hexagonal Sr₄Zn₃F₁₄ (P6̄2m) by r²SCAN -> ΔH_f -3.53 eV/atom
orthorhombic CdBeO₂(100) (Pna2₁) by band alignment in G0W0 (on r2SCAN's bands) -> IP (G0W0) 7.21 eV, EA (G0W0, most stable surface) 3.83 eV
tetragonal YBiO₃ (P4/nmm) by r2SCAN+D4 -> ΔH_f -2.59 eV/atom
Ge: germanium with 2 O and 1 Si added, structure 5998ce by our DFT code (PBEsol) -> energy relative to the starting structure -1.60 eV
La2Rh (I4/mcm) by PBE -> magnetic moment per atom 0.00 μB per atom
threefold vacancy beside Y in HfO2 at Δμ(O) = −1.5 eV by VASP (PBEsol, Makov-Payne) (remark: Fermi level 2 eV below the conduction edge) -> ΔE_form 2.58 eV
tetragonal Ba₂Pt₂BCl₂ (I4/mmm) by r2SCAN+rVV10 -> theoretical bandgap 0.00 eV
orthorhombic potassium molybdate (Pna2₁) by r²SCAN -> self-trapping energy of the electron polaron 1.10 eV, electron polaron level below the CBM 2.39 eV, depth of the self-trapped electron level on Mo 2.39 eV
Si: the Si(001) surface with 2 C and 1 O added, structure 813bdd by our DFT code (PBEsol) -> energy relative to the starting structure -0.51 eV
takedaite (calcium orthoborate) by r²SCAN -> theoretical minimum direct band gap 5.67 eV
rhombohedral ordered BaTe₀.₅Se₀.₅ (R3̄m) by r2SCAN+rVV10 -> ΔH_f -2.24 eV/atom
trigonal KAc₂Te₃ (P3̄m1) by r²SCAN -> density ρ 6.04 g/cc, E_coh 4.22 eV/atom, electronic density of states at the Fermi level N(E_F) 0.299 per eV per atom
Re3P7 (Im-3m) by r²SCAN -> ΔH_f -0.30 eV/atom
10-µm-thick 3C-Al₃GaN₄ drift layer with a doping concentration of 1 × 10¹⁶ cm⁻³ by Quantum ESPRESSO (PBE) -> reverse breakdown voltage V_BR 1800 V, log10 of the tunneling current at the breakdown voltage -8.98 A/cm², electric field for an electron ionisation coefficient of 10⁴ cm⁻¹ 3.49 MV/cm, electron drift velocity v_n at electrical breakdown 1.01 10⁷ cm/s, hole ionization threshold 3.97 eV
rhombohedral CaY₂CF₄ (R3̄m) by HSE06 -> ΔH_f -3.13 eV/atom
trigonal yttrium oxyselenide (P3̄m1) by HSE06 -> magnetic moment per atom 0.00 μB per atom
SiHF₂(N(C(C)(C)C)C(C)(C)C) at 200 °C by B3LYP-D3(BJ) -> E_saddle (oxide) 0.16 eV, reaction energy (oxide surface) -1.10 eV
cubic PaRh₃Be (Pm3̄m) by r²SCAN -> mean atomic volume 15.1 A^3/atom
monoclinic Ca₃La₈N₉H₂(403̄) (C2/m) by r2SCAN+rVV10 -> work function Φ 2.08 eV
BAs, doped with 10^17 cm⁻³ Be, grown at 900 °C with anion share 0.5 by VASP (PBEsol with hybrid band edges) (remark: in holes, at the solubility limit) -> log10 doping limit (cm⁻³) 19.22
hexagonal Zr₂Be₂I (P6̄m2) by PBE -> ΔH_f -0.34 eV/atom
+1% strained Cl–Si(O)–NH–Si–Br dimer structure by r2SCAN ΔSCF with a full core hole -> Si 2p chemical shift for the right-hand atom 1.37 eV
trigonal Ni₃Sb₂Se₂ (P3̄m1) by r²SCAN -> ΔH_f -0.28 eV/atom
GaAs with 1.8×10¹⁴ cm⁻³ Si at +0.3% strain by effective-mass theory with HSE06 parameters and dopant level, in ionisation statistics -> temperature of free-carrier freeze-out 45.6 K